With DFT-PBEsol, we obtain for SnGeSi4 (space group I-4m2) (remark: without LO-TO splitting) a highest Γ-point phonon frequency of 461 1/cm. Calculations on the (110) surface of NbAu4 (space group I4/m) (d_slab = 9.0 Å) with DFT-r2SCAN yield a surface energy of 1.18 J m-2.